Simulation summary

Task: estimate the GGA-PBE result for LiInTaNbN$_{4}$ [F222, no. 22].
Answer: volume 11.0 Å³/atom